Simulation summary

At the DFT-PBEsol level, beryllium-site carbon in zinc-blende beryllium sulfide (sublattice concentration 1/27) shows a substitution energy E$_{sub}$ of 6.99 eV.
At the DFT-HSE06 level, rhombohedral La$_2$BiTe (R$\bar{3}$m) shows a DOS within ~0.2 eV of E$_F$ of 0.385 states/eV per atom and a ⟨v$_F$⟩ of 7.075 10⁵ m/s.
According to DFT-HSE06, tantalum-site hafnium (next to 4 Nb and 4 Ta) in tetragonal Ta$_3$Nb$_2$ (I4/mmm) (sublattice concentration 1/15) has a DOS within ~0.4 eV of E$_F$ of 1.137 states/eV per atom.
At the DFT-PBEsol level, orthorhombic Zr$_2$TaNb$_3$N$_2$ (Imma) shows a bulk modulus B$_0$ of 210 GPa.
At the DFT-r2SCAN level, the (1 0 0) surface of tetragonal Ba$_2$Bi (I4/mmm) (5.2 Å thick layer) shows a DOS within ~0.2 eV of E$_F$ of 1.344 states/eV per atom.
At the DFT-PBEsol level, bismuth-site lead in trirutile MgBi$_2$O$_6$ (sublattice concentration 1/8) shows a calculated gap between the highest occupied and lowest unoccupied levels of 0.000 eV.
According to DFT-r2SCAN, the (0 0 1) surface of tetragonal Zr$_5$Se$_4$ (I4/m) (3.6 Å thick layer) has a γ$_{surf}$ of 1.22 J m⁻².
At the BLYP level, the (1 0 0) surface of orthorhombic TaPt$_2$Ni (Pmmn) (8.8 Å thick layer) (remark: doubtful: it includes the strain energy of another functional's geometry) shows a γ$_{surf}$ of 1.52 J m⁻².
At the PBEsol+DMFT level, AuCrTe2 (R-3m) shows a max. long-lived d moment (PM state) of 3.409 μ_B and a largest instantaneous d-shell magnetic moment of 3.613 μ_B.
At the PBEsol+SOC level, cubic MnFeAs (F$\bar{4}$3m) shows a net magnetic moment μ of 0.67 μB per atom.
At the PET-OMat-S (machine-learned potential) level, Pd3Al (P4/mbm) shows an elastic constant C$_{44}$ of 65.87 GPa, an ω$_{max}$(Γ) of the simulation cell of 291.9 cm-1, a Hill-averaged Poisson ratio of 0.347, a longitudinal sound velocity v$_l$ (polycrystalline) of 4.873 km/s, a transverse wave speed c$_T$ in a polycrystalline solid of 2.360 km/s and a Debye temperature (elastic) of 320.9 K.
According to HSE12, Sr2RhPt3Si4 (P-4m2) has a DOS within ~0.4 eV of E$_F$ of 0.321 states/eV per atom.
At the PBEsol+D3(BJ) level, BaGa4Al3 (P4/mmm) shows a bulk modulus B$_0$ of 65 GPa.
According to OFR2, neutral interstitial carbon in rhombohedral Ti$_2$WTa$_2$C$_5$ (R3m) (pure-element reservoirs, 40-atom supercell) (remark: doubtful: it includes the strain energy of another functional's geometry) has an E$_{form}$ of 5.04 eV.
According to DFT-r2SCAN, monoclinic K$_2$AgAuS$_2$ (C2/m) has a m$_e$* of 0.42 mₑ.
At the rVV10 level, a 2D sheet of trigonal SrH$_2$S$_2$ (P$\bar{3}$m1) (2-layer slab) shows an electron affinity χ of 1.79 eV.
According to DFT-PBEsol, a (11$\bar{2}$0) thin film of NiSn (thickness ≈ 14 Å, Ge substituted for the outermost Sn) has an average nearest-neighbor distance ⟨d$_{NN}$⟩ of 2.459 Å, a thickness d from the bottommost to the topmost atom of 11.38 Å and a distance from a substituted site to the nearest host atom in the film of 2.331 Å.
According to DFT-PBEsol, rhombohedral CaLa$_2$RhS$_6$ (R$\bar{3}$) has a cell volume per atom of 21.9 Å3/atom.
According to DFT-HSE06, Cu2SiS2Se (Imm2) has a calculated energy gap of 1.37 eV.
At the DFT-HSE06 level, monoclinic LaY$_5$P$_2$As$_4$ (C2/m) (remark: doubtful: it includes the strain energy of another functional's geometry) shows a ΔH$_{mix}$ relative to La$_3$PAs$_2$ (Immm) and Y$_3$PAs$_2$ (Immm) of 13.01 meV per atom.
At the DFT-r2SCAN level, a neutral Si-on-Au antisite in NpAu2Si2 (I4/mmm) (25-atom cell) shows a DOS within ~0.4 eV of E$_F$ of 0.401 states/eV per atom, a spin polarization P close to the Fermi level of 25.00 %, a total spin magnetic moment of the cell of 20.4 μ_B and a maximum site-projected spin moment of 3.872 μ_B.
According to DFT-r2SCAN, triclinic MgGa$_2$S$_2$Te$_2$ (P1) has a m$_e$* of 0.24 mₑ.
According to HISS, orthorhombic BaMgAl$_2$Si (Imm2) has a calculated energy gap of 0.00 eV.
According to DFT-r2SCAN, neutral interstitial germanium in hexagonal Rh$_2$Zn$_4$GeSi (P$\bar{6}$m2) (32-atom simulation cell) (remark: doubtful: the average over energy may be far from the value at the Fermi level itself, and can even change the other way) has a DOS within ~0.4 eV of E$_F$ of 0.228 states/eV per atom.
At the EV93 level, a neutral W vacancy (site 1 of 2) in TiTaW2Co12 (Amm2) (32-atom cell) shows a DOS within ~0.4 eV of E$_F$ of 0.977 states/eV per atom, a spin polarization P close to the Fermi level of -59.29 %, a total spin magnetic moment of the cell of 18.08 μ_B and a maximum site-projected spin moment of 1.252 μ_B.
According to DFT-HSE06, Ga substituting for Al (site 2 of 5) in InAl5P2Sb4 (Cm) (6.67% Ga) has a calculated largest energy gap near the Fermi level of 0.845 eV and a calculated gap between the highest occupied and lowest unoccupied levels of 0.845 eV.
At the HISS level, the (100) surface of Gd2Te3 (Pnma) (11.9 Å film) shows a maximum site-projected spin moment of 7.083 μ_B.
According to DFT-PBEsol, a neutral vacancy on the tin sublattice (site 1 of 3) in monoclinic Sn$_3$Si$_4$C$_3$ (Cm) (30-atom simulation cell) (remark: doubtful: a label or description may not fit the structure that was computed) has a DOS within ~0.4 eV of E$_F$ of 0.175 states/eV per atom.
At the DFT-r2SCAN level, silver-site platinum in tetragonal AgHg$_2$AlTe$_4$ (I$\bar{4}$2m) (sublattice concentration 1/4) shows a lattice parameter a of 6.500 Å, a c of 12.38 Å, an average distance from the impurity site to the 4 nearest atoms of 2.645 Å and a relative change in volume per atom of -1.126 %.
According to DFT-HSE06, iron-site manganese in monoclinic LiFeAl$_2$O$_6$ (C2/m) (sublattice concentration 1/5) (remark: not the ground state; doubtful: two programs disagree under PBEsol) has a substitution energy E$_{sub}$ of -0.28 eV.
At the r2SCAN+D3(BJ)-ATM level, a neutral vacancy on the vanadium sublattice in tetragonal V$_2$Rh$_9$Al (P4/mmm) (48-atom simulation cell) shows a DOS within ~0.4 eV of E$_F$ of 0.840 states/eV per atom.
According to DFT-HSE06, the (1 0 0) surface of tetragonal HfCoSi (I4/mmm) (9.2 Å thick layer) has a DOS within ~0.2 eV of E$_F$ of 0.426 states/eV per atom.